Within transition-state theory on r2SCAN+rVV10, the reaction Si-H + HF → Si-F + H2 of one molecule with one Si-H bond in silicon (amorphous, hydrogenated, 10 at.% H, cell formula H12Si108) (for a typical Si–H bond of 1.5 Å, d(Si–H) = 1.50 Å and d(Si–Si) = 2.35, 2.36, 2.36 Å at the attacked Si, departing H coordinated to 1 Si) (remark: not checked against measurements; a learned potential made the glass; some cells of the glass have a lower form; may be several orders of magnitude too high; no tunnelling or back reaction) is found to have a log10 per-bond rate (s⁻¹, equilibrated with 1 bar of gas, 25 °C) of -15.8. The reaction Si-O + H2O → Si-OH + H-O of one molecule with one Si-O bond in amorphous Al2SiO5 (at one 1.61 Å bond picked as typical, with the attacked Si bonded to 4 O, and the leaving O to 2 Si at an angle of 144° to the bond) was studied in transition-state theory on r2SCAN+rVV10 (remark: not checked against measurements; a learned potential made the glass; other bonds change too; may be several orders of magnitude too high; the search is unsure in glasses with a metal; the highest of 2 saddles; a higher saddle may lie on the way; no tunnelling or back reaction), where its log10 per-bond rate (s⁻¹, equilibrated with 1 bar of gas, 25 °C) equals -29.8. Within transition-state theory on r2SCAN+rVV10, the reaction P-O + H2O → P-OH + H-O of one molecule with one P-O bond in borophosphosilicate glass with a 3:2:14 molar ratio of boron to phosphorus to silicon (model composition Si28B6P4O75) (one site chosen for a low-lying TS, bond length 1.58 Å, attacked P neighbors: 4 O, leaving O neighbors: 1 P + 1 Si, P–O–Si angle: 131°) (remark: not checked against measurements; the glass is a bond-switching model; other bonds change too; the highest of 3 saddles; the H passes by way of another atom; rough, as the saddle's unstable mode wasn't resolved; a higher saddle may lie on the way; no tunnelling or back reaction) is found to have a log10 per-bond rate (s⁻¹, equilibrated with 1 bar of gas, 400 °C) of -1.0 and a log10 per-bond rate (s⁻¹, equilibrated with 1 bar of gas, 900 °C) of 1.5. The reaction Mg-O + H2O → Mg-OH + H-O of one molecule with one Mg-O bond in a-MgSiO3 (a single bond of length 1.91 Å selected for low TS energy, target Mg bound to 5 O, departing O bound to 1 Si plus 2 Mg at 88° and 170° from the bond) was studied in transition-state theory on r2SCAN+rVV10 (remark: not checked against measurements; a learned potential made the glass; other bonds change too; the search is unsure in glasses with a metal; the attacked bond doesn't fully break; no tunnelling or back reaction), where its log10 per-bond rate (s⁻¹, equilibrated with 1 bar of gas, 400 °C) equals 9.0 and its log10 per-bond rate (s⁻¹, equilibrated with 1 bar of gas, 900 °C) equals 8.5.